Calculated properties

Crystal  Symmetry  Functional  Remark  Enthalpy of formation [eV atom⁻¹]
WC-type HfS  P-6m2  DFT-HSE06  doubtful: it includes the strain energy of another functional's geometry  -1.7
Hf4Ga2CN  P-3m1  WC  doubtful: it includes the strain energy of another functional's geometry  -1.0
Mg2NiN2  C2/m  DFT-r2SCAN  -  -0.5
GaScInN3  P2/m  DFT-r2SCAN  -  -0.7
Li3TaS3Te  R3m  r2SCAN-L  -  -1.2
GaGeP  P3m1  PET-MAD-S 1.6 (machine-learned potential)  -  -0.3
SrAgAl6  P4/mmm  DFT-HSE06  doubtful: it includes the strain energy of another functional's geometry  -0.2
La2AgCu  Amm2  DFT-r2SCAN  -  -0.2
Na2SrBr4  C2/m  PBEsol+D3  -  -2.0
Cu2In2STe2Se  P1  DFT-PBEsol  -  -0.3
ordered KBr0.75Cl0.25  Imm2  DFT-PBEsol  -  -1.8
LaAlWO6  P312  LAK  doubtful: it includes the strain energy of another functional's geometry  -3.2